* Cs2TlVSe4 (cesium thallium vanadium selenide) (I-42m), (100) slab, 12.7 Å thick film: HSE06 calculated electronic band gap 2.23 eV
* Al6AsP5 (Cm): HSE06@PBE calculated electronic band gap 2.23 eV
* intermetallic Ta8Pd (I4/mmm), (100) slab, 19.3 Å thick film: HISS calculated electronic band gap 0.00 eV
* SrFeRhAs2 (strontium iron rhodium arsenide) (I-4m2), (100) slab, 6.0 Å thick film: HSE06 calculated electronic band gap 0.00 eV
* Cs2ThCl6 (Fm-3m), (111) surface, 6.2 Å film: r²SCAN calculated electronic band gap 5.41 eV
* intermetallic Zr2RhAu6 (C2/m), (001) slab, 18.7 Å thick film: OFR2 calculated electronic band gap 0.00 eV
* Zr2NiP2 (P63/mmc), (10-10) surface, 6.5 Å film: HSE06 calculated electronic band gap 0.00 eV
* Pb3SnS3Se (R3m), (11-20) slab, 6.3 Å thick film: r²SCAN (remark: doubtful: the cell's symmetry or starting geometry may have kept it from a lower structure) calculated electronic band gap 0.67 eV
* SnSi3 (Pmmn), (100) surface, 6.0 Å film, hydrogen-capped: HISS+SOC calculated electronic band gap 2.43 eV
* MgNi3F8 (magnesium nickel fluoride) (R-3m), nanosheet, 2-layer: vdW-DF calculated electronic band gap 1.61 eV
* intermetallic HfPtAl (P-62m), (10-10) slab, 12.3 Å thick film: r2SCAN+SOC calculated electronic band gap 0.00 eV
* L21 HoCu2In: HSE03 calculated electronic band gap 0.00 eV
* intermetallic Sr2Pd2Bi3 (C2/m), (100) slab, 10.6 Å thick film: HSE06 calculated electronic band gap 0.00 eV
* intermetallic AuZn (P2_13): r²SCAN calculated electronic band gap 0.00 eV [measured: AuZn (CsCl type, Pm-3m): band gap 0 eV (a metal, no gap)]
* intermetallic Nb10Mo (C2/m), (001) slab, 6.2 Å thick film: HSE06 calculated electronic band gap 0.00 eV
* intermetallic Ru5Pt4 (I4/mmm): HSE06 calculated electronic band gap 0.00 eV
* Y6CuSe3S2 (C2/m), (010) slab, 11.9 Å thick film: HISS calculated electronic band gap 0.00 eV
* intermetallic Ir3ZnGa2 (P4/mmm), (110) slab, 6.4 Å thick film: PBEsol calculated electronic band gap 0.00 eV
* intermetallic Mg6In2Ga (P-62m), (10-10) slab, 20.8 Å thick film: HSEsol+SOC calculated electronic band gap 0.00 eV
* Ca3VN3 (calcium vanadium nitride) (Cmcm), (001) slab, 10.0 Å thick film: HSE06 calculated electronic band gap 1.19 eV
* Mg2Cu4SiGeS6Se2 (Cm): SCAN0 calculated electronic band gap 3.02 eV
* intermetallic Nb2V3Fe (P6_3/mmc), (10-10) slab, 4.3 Å thick film: HSE06 calculated electronic band gap 0.00 eV
* MnNiN2 (manganese nickel nitride) (I-42d), (110) slab, 6.0 Å thick film: HSE06 calculated electronic band gap 0.00 eV
* ScTiNi (P-62m): MS-B86bl calculated electronic band gap 0.00 eV
* Co3Ga4 (R-3m), (0001) surface, 6.4 Å film: HSE06 calculated electronic band gap 0.00 eV
* PuTe (Fm-3m), (110) surface, 6.5 Å film: PBEsol calculated electronic band gap 0.00 eV
* CoPt2 (P-62m), (10-10) surface, 12.6 Å film: HISS calculated electronic band gap 0.00 eV
* BeO (beryllium oxide) (P6_3/m), (0001) slab, 8.3 Å thick film: TASK (remark: doubtful: the result may have an error that comes from the set-up or the analysis) calculated electronic band gap 7.71 eV [measured: bulk BeO (P63mc): band gap 10.6 eV]
* InGa2AlAs4 (indium gallium aluminum arsenide) (C2): DD-PBE0 calculated electronic band gap 1.10 eV
* KNa2VO4 (potassium sodium vanadium oxide) (I-42m), (100) slab, 8.6 Å thick film: r2SCAN+rVV10 calculated electronic band gap 3.85 eV
* SnSiO4 (P63mc): PBEsol calculated electronic band gap 2.95 eV
* PbS (lead sulfide) (P2_1/m): HSE06 calculated electronic band gap 0.98 eV [measured: PbS (cubic, Fm-3m): band gap 0.41 eV (298 K)]